First-principles data

| compound | space group | functional | result |
|---|---|---|---|
| V2MoFe | Fm-3m, #225 | DFT-LDA | electronic density of states near the Fermi level (within about 0.2 eV) 0.595 states/eV per atom |
| Li2BaTiO4 | I-42m, #121 | PBEsol+U | softest optical mode frequency at q = 0 (negative if unstable) 147.2 1/cm; one-third of the trace of the high-frequency dielectric tensor 3.793; long-wavelength index of refraction (isotropic average) 1.948; birefringence (ne − no) 0.038 |
| Cd3MoN4 | Pmn21, #31 | PET-OMat-S (machine-learned potential) | softest optical mode frequency at q = 0 (negative if unstable) 63.44 1/cm |
| CoZrF6 (cobalt hexafluorozirconate) | R-3, #148 | r2SCAN meta-GGA | total magnetic moment per atom 0.4 μB/atom |